{"formula": "Co on Hf's site in free-standing monolayer 1T-HfS2", "xc": "r2SCAN+rVV10+SOC", "remark": "such values missed their lab check", "(+/2+) CTL above the VBM [eV]": -0.53, "(+/2+) CTL below the CBM [eV]": 2.09, "(+2/+1) transition level referenced to vacuum [eV]": -7.17, "(0/+) CTL above the VBM [eV]": -0.40, "(0/+) CTL below the CBM [eV]": 1.96, "(+1/0) transition level referenced to vacuum [eV]": -7.04}
{"formula": "a free-standing (011) film of 7 cation layers cut from polar orthorhombic (Pca21) ZrO2", "case": "polar axis c, bare", "xc": "LDA on r2SCAN+rVV10 geometries", "remark": "not checked against measurements; it may have no barrier to the lower form; only metastable", "vacuum level offset ΔE_vac (positive polar face minus negative polar face) [eV]": -1.49}
{"formula": "dissociative ionization of gas-phase SeOCl2 by electron impact to give SeCl2⁺ + O + 2e⁻", "xc": "r2SCAN-D4//ωB97X-D3(BJ)", "remark": "not checked against measurements", "thermodynamic threshold (T = 0 K) [eV]": 13.02}
{"formula": "HfO2", "sg": "P42/nmc", "case": "K_Hf defect", "xc": "DD-RSH-CAM", "remark": "this charge state isn't settled", "nearest-neighbour K–O distance, charge state +1 [Å]": 2.35, "displacement of K from the lattice site in charge state +1 [Å]": 0.12, "nearest-neighbour K–O distance, charge state 0 [Å]": 2.32, "displacement of K from the lattice site in charge state 0 [Å]": 0.18, "nearest-neighbour K–O distance, charge state -3 [Å]": 2.45, "displacement of K from the lattice site in charge state -3 [Å]": 0.00}
{"formula": "ion-pair production in the gas phase (e + SiFBr2 → SiFBr⁺ + Br⁻ + e)", "xc": "CCSD(T)//ωB97X-D3(BJ)", "remark": "not checked against measurements", "thermodynamic threshold (T = 0 K) [eV]": 8.61}
{"formula": "1H-WS2 monolayer, free-standing, with two side-by-side S vacancies in the upper S plane and one W atom", "xc": "r2SCAN+rVV10", "remark": "this method missed its lab check", "−ΔE_ads at the most stable site, relative to the free atom [eV]": 5.37, "saddle-point energy for permeation relative to the free atom [eV]": -2.00, "formation energy at the most stable site, referenced to bulk W [eV]": 2.99, "ΔE_TS for passing through the sheet (ref. bulk W) [eV]": 6.36, "relative energy of the deepest site (zero: adatom on pristine sheet) [eV]": -3.94, "E_TS for penetration vs. adatom on the pristine sheet [eV]": -0.58}
{"formula": "a-InGaZnO4 (cooling rate 270 K/ps)", "case": "In atom (bonded to 6 O; 3.06 Å from the defect) at an O vacancy holding one H (charge +1; as H on metal; the missing O was bonded to 1 In, 1 Ga and 1 Zn; nearest metals Ga at 2.0 Å, In at 2.1 Å, Zn at 2.7 Å, In at 3.1 Å and Ga at 3.4 Å)", "xc": "HSE06 on r2SCAN geometries", "remark": "such values missed their lab check, which had only other elements; a learned potential made the glass", "nuclear quadrupole interaction constant C_Q(¹¹⁵In) [MHz]": 177}
{"formula": "gas-phase reaction ZnFCl → ZnCl + F", "xc": "r2SCAN-D4//PBE0-D3(BJ)", "bond dissociation energy at 298 K (as an enthalpy) [kJ/mol]": 498.4}
{"formula": "SiO2 on Si(001)", "case": "model's 3 Si atoms bonded to three Si and one H in the Si in a stack", "xc": "PBEsol on HSE06 geometries", "remark": "atoms' shifts narrowly missed their lab check; one small model of the interface; the frozen core made Si's shifts 12% too large in test molecules", "avg. initial-state Si 2p CLS vs. mean BE of interior Si [eV]": -0.12, "minimum initial-state Si 2p core-level shift relative to the mean line inside the Si [eV]": -0.18, "highest Si 2p binding energy shift in the initial-state approximation, referenced to the average inside the silicon [eV]": -0.03}
{"formula": "gas-phase dissociative ionization e⁻ + GaCl(OiPr) → GaCl⁺ + OiPr + 2 e⁻", "xc": "ωB97M-V//ωB97X-D3(BJ)", "remark": "not checked against measurements", "thermodynamic threshold (T = 0 K) [eV]": 11.37}
{"formula": "Hf0.5Zr0.5O2 (polar orthorhombic, No. 29) doped with Ga and Ta on 12.5% and 12.5% of the cation sites respectively", "case": "σ = 0, one Hf12Zr12Ga4Ta4O64 SQS supercell, coherent polarization reversal with polar/spacer layer exchange", "xc": "LDA", "remark": "not checked against measurements", "reaction energy of polarization switching, E_final − E_initial, without dopant rearrangement [meV per formula unit]": 12.3, "switched charge density along c divided by two (P_s) [μC cm⁻²]": 48.3}
{"formula": "H-transfer step from adsorbed CH2CH2OH to the Co(0001) surface, CH2CH2OH* → CHCH2OH* + H*", "xc": "r2SCAN+rVV10//rev-vdW-DF2", "remark": "not checked against measurements", "energy of reaction with all species adsorbed separately [eV]": -0.08}
{"formula": "Si(110), with one H on each top Si atom, after replacing 7.2 H per nm² by Br", "case": "reaction H(surface) + 1/2 Br2(g) → Br(surface) + 1/2 H2(g), 1.25 nm² cell", "xc": "RPBE//r2SCAN+rVV10", "remark": "r2SCAN+rVV10 missed its lab check on metals; a rebuilt layer, which a real surface needn't reach", "average reaction energy from zero to this coverage [eV]": -0.90}
{"formula": "HfSi2", "sg": "Cmcm", "case": "Vac_Si defect", "xc": "r2SCAN", "remark": "not checked against measurements", "activation volume of migration along the c axis [Å^3]": 1.0, "harmonic TST attempt frequency (Vineyard) for hops along c [THz]": 3.5, "modulus of the saddle-point imaginary phonon frequency for c-axis migration [THz]": 3.9}
{"formula": "N on O's site in amorphous Ga-Zn oxide (Ga:Zn = 1:5)", "case": "at an O site originally bonded to Zn at 1.88 Å, Zn at 1.90 Å, Ga at 1.98 Å", "xc": "r2SCAN", "remark": "a learned potential made the glass; not checked against measurements, and a related check on crystals missed; a single hole may be bound too weakly; one site in one model; includes a lasting rearrangement of the glass", "effective correlation energy U_eff [eV]": -0.02}
{"formula": "Ba-substituted polar orthorhombic HfO2 with Ba on 3.12% of cation sites and 1.56% of the O sites vacant to compensate it", "case": "(111)-oriented film at 0% biaxial strain, single Hf31BaO63 special quasirandom structure, lowest unconstrained polarization-switching path found for 32 formula units", "xc": "HSE06 on r2SCAN+rVV10 geometries", "computed energy gap (at the transition state) [eV]": 5.67}